Computed values

- cubic BN, point defect C_B, charge 0, spin 1/2, about C3v symmetry, nucleus: B with 4 N at 1.55 to 1.60 Å, 2.56 Å from the atom with the most spin, mean of 6 alike: HSE06 (remark: this charge is never the stable one; in a test radical the isotropic part was over 25% off the all-electron value) smallest-magnitude ¹¹B A-tensor principal component 2.98 MHz, intermediate-magnitude principal value of the ¹¹B hyperfine tensor 3.78 MHz, largest-magnitude principal value of A(¹¹B) 6.77 MHz, core polarisation term of the ¹¹B isotropic HFCC -0.87 MHz